First-principles data

HZO (Cmmm), point defect Cr_Zr, Δμi = 0 for all elements, relative to the elemental phases by rev-vdW-DF2 with HSE06 band edges (remark: not checked against measurements) → formation energy with Fermi level in mid gap 4.93 eV, most stable charge with Fermi level in mid gap -1 e
Al4Sb3As (P-43m), point defect Be_Al, chemically ordered alloy, elemental reservoirs (Δμi = 0 for all species) by HSE06 (remark: not checked against measurements) → formation energy with Fermi level in mid gap 0.75 eV, most stable charge with Fermi level in mid gap -1 e, formation energy with Fermi level at valence band top (charge -1) 1.47 eV
ZnMgO2 (Pmc2_1), point defect C_O, ordered alloy, 2a site coordinated by 2 Mg and 2 Zn at an average distance of 1.98 Å, chemical potentials set to those of the pure elements by rev-vdW-DF2 with HSE06 band edges (remark: not checked against measurements) → formation energy with Fermi level in mid gap 7.98 eV, most stable charge with Fermi level in mid gap 2 e
zinc-blende CdTe (F-43m), interstitial Cl, with the pure elements as reservoirs by r2SCAN+rVV10 with HSE06 band edges (remark: a lower state may be missing; not checked against measurements) → formation energy with Fermi level in mid gap -0.04 eV, most stable charge with Fermi level in mid gap -1 e
zinc-blende aluminum phosphide, point defect K_i, Δμi = 0 for all elements, relative to the elemental phases by HSE06 (remark: a lower state may be missing; not checked against measurements) → formation energy with Fermi level in mid gap 3.46 eV, most stable charge with Fermi level in mid gap 1 e, formation energy with Fermi level at valence band top (charge +1) 2.32 eV
2H-molybdenum diselenide, point defect Er_Mo, Δμi = 0 for all elements, relative to the elemental phases by rev-vdW-DF2 with HSE06 band edges (remark: the guest's 4f shell is frozen; not checked against measurements) → formation energy with Fermi level in mid gap -0.05 eV, most stable charge with Fermi level in mid gap -2 e
CdI2-type hafnium disulfide, point defect Pd_i, Δμi = 0 for all elements, relative to the elemental phases by HSE06 (remark: a lower state may be missing; a hybrid suits this metal reservoir poorly; not checked against measurements) → formation energy with Fermi level in mid gap -0.05 eV, most stable charge with Fermi level in mid gap 0.00 e, formation energy with Fermi level at valence band top (charge +2) -1.41 eV, formation energy with Fermi level at valence band top (charge +1) -0.81 eV, formation energy with Fermi level at valence band top (charge 0) -0.05 eV
AlGa3P4 (P-43m), point defect Ca_Al, chemically ordered alloy, elemental reservoirs (Δμi = 0 for all species) by r2SCAN with HSE06 band edges (remark: not converged with the cell's size; not checked against measurements) → formation energy with Fermi level in mid gap 1.20 eV, most stable charge with Fermi level in mid gap -1 e
Al3InAs4 (P-43m), point defect Cu_i, chemically ordered alloy, elemental reservoirs (Δμi = 0 for all species) by rev-vdW-DF2 with HSE06 band edges (remark: a lower state may be missing; not checked against measurements) → formation energy with Fermi level in mid gap 1.37 eV, most stable charge with Fermi level in mid gap 1 e
CdMg3Te4 (P-43m), point defect Cu_i, chemically ordered alloy, elemental reservoirs (Δμi = 0 for all species) by rev-vdW-DF2 with HSE06 band edges (remark: a lower state may be missing; not checked against measurements) → formation energy with Fermi level in mid gap 0.99 eV, most stable charge with Fermi level in mid gap 1 e
orthorhombic PZO, point defect Au_i, Δμi = 0 for all elements, relative to the elemental phases by r2SCAN with HSE06 band edges (remark: a lower state may be missing; not checked against measurements) → formation energy with Fermi level in mid gap 2.87 eV, most stable charge with Fermi level in mid gap 1 e
AlIn3As4 (P-43m), point defect Ag_In, chemically ordered alloy, elemental reservoirs (Δμi = 0 for all species) by HSE06 (remark: not checked against measurements) → formation energy with Fermi level in mid gap 2.29 eV, most stable charge with Fermi level in mid gap -1 e, formation energy with Fermi level at valence band top (charge 0) 2.45 eV, formation energy with Fermi level at valence band top (charge -1) 2.80 eV, formation energy with Fermi level at valence band top (charge -2) 3.56 eV
HfSiO4 (I41/amd), Bi on Si's site, with the pure elements as reservoirs by rev-vdW-DF2 with HSE06 band edges (remark: not converged with the cell's size; not checked against measurements) → formation energy with Fermi level in mid gap 9.03 eV, most stable charge with Fermi level in mid gap -1 e
Zn4SeS3 (P-43m), point defect Br_Se, chemically ordered alloy, elemental reservoirs (Δμi = 0 for all species) by r2SCAN with HSE06 band edges (remark: not checked against measurements) → formation energy with Fermi level in mid gap 0.33 eV, most stable charge with Fermi level in mid gap 1 e
Al3YN4 (Cm), point defect K_Al, ordered alloy, Wyckoff position 2a, coordinated by 4 N at an average distance of 1.95 Å, chemical potentials referenced to the elemental phases by r2SCAN with HSE06 band edges (remark: not checked against measurements) → formation energy with Fermi level in mid gap 6.05 eV, most stable charge with Fermi level in mid gap -2 e
zinc-blende ZnS (F-43m), Fe on Zn's site, with the pure elements as reservoirs by r2SCAN with HSE06 band edges (remark: not checked against measurements) → formation energy with Fermi level in mid gap 1.11 eV, most stable charge with Fermi level in mid gap 0.00 e
Al2SbAs (P-4m2), point defect P_As, chemically ordered alloy, elemental reservoirs (Δμi = 0 for all species) by HSE06 (remark: not checked against measurements) → formation energy with Fermi level in mid gap -0.09 eV, most stable charge with Fermi level in mid gap 0.00 e, formation energy with Fermi level at valence band top (charge 0) -0.09 eV
tetragonal PbTiO3 (P4mm), Ba on Ti's site, with the pure elements as reservoirs by HSE06 (remark: a hybrid suits this metal reservoir poorly; not checked against measurements) → formation energy with Fermi level in mid gap 4.90 eV, most stable charge with Fermi level in mid gap -2 e, formation energy with Fermi level at valence band top (charge 0) 6.81 eV, formation energy with Fermi level at valence band top (charge -2) 8.01 eV
c-boron nitride, point defect Rh_B, Δμi = 0 for all elements, relative to the elemental phases by r2SCAN with HSE06 band edges (remark: not converged with the cell's size; not checked against measurements) → formation energy with Fermi level in mid gap 11.39 eV, most stable charge with Fermi level in mid gap 0.00 e
zinc telluride, point defect Gd_Zn, Δμi = 0 for all elements, relative to the elemental phases by r2SCAN+rVV10 with HSE06 band edges (remark: the guest's 4f shell is frozen; not checked against measurements) → formation energy with Fermi level in mid gap -0.71 eV, most stable charge with Fermi level in mid gap 1 e
Zn7MgSe8 (F-43m), point defect Sr_Mg, chemically ordered alloy, elemental reservoirs (Δμi = 0 for all species) by HSE06 (remark: not checked against measurements) → formation energy with Fermi level in mid gap 0.16 eV, most stable charge with Fermi level in mid gap 0.00 e, formation energy with Fermi level at valence band top (charge 0) 0.16 eV
rhombohedral germanium telluride, point defect O_Te, Δμi = 0 for all elements, relative to the elemental phases by r2SCAN+rVV10 with HSE06 band edges (remark: not checked against measurements) → formation energy with Fermi level in mid gap -1.22 eV, most stable charge with Fermi level in mid gap -3 e
Bi3SbTe6 (R-3m), point defect H_Te, ordered alloy, 6c Wyckoff site, 3-fold Bi coordination, average bond length 3.07 Å, defect-favouring growth limit, μ_H = -0.71 eV and μ_Te = -0.22 eV referenced to the pure elements by r2SCAN+rVV10 with HSE06 band edges (remark: not checked against measurements) → formation energy with Fermi level in mid gap 2.39 eV
galena (lead(II) sulfide), point defect Au_Pb, Δμi = 0 for all elements, relative to the elemental phases by rev-vdW-DF2 with HSE06 band edges (remark: not checked against measurements) → formation energy with Fermi level in mid gap 1.64 eV, most stable charge with Fermi level in mid gap -1 e